r²SCAN run on LaPt₆Ga₄ [P6̄m2, hexagonal] finished: mean atomic volume = 16.8 Å^3/atom
HSE run on ZnAlON [Pmc2₁, orthorhombic] finished: mean atomic volume = 11.1 Å^3/atom
r²SCAN run on Zr₂TcTl [Fm3̄m, cubic] finished: mean atomic volume = 20.1 Å^3/atom
r²SCAN run on Ga4GeSb2Se [I-4] finished: mean atomic volume = 26.2 Å^3/atom
r²SCAN run on Y₃Zr₂N₄ [C2/m, monoclinic] finished: mean atomic volume = 15.3 Å^3/atom
r2SCANh run on Cu16Ga16Te16SeS15 [P1] finished: mean atomic volume = 22.7 Å^3/atom
HSE run on Cu₂ZnSiTeS₃ [Cm, monoclinic] finished: mean atomic volume = 20.2 Å^3/atom
r²SCAN run on Nb₄AlC₂ [P6₃/mmc, hexagonal] finished: mean atomic volume = 14.4 Å^3/atom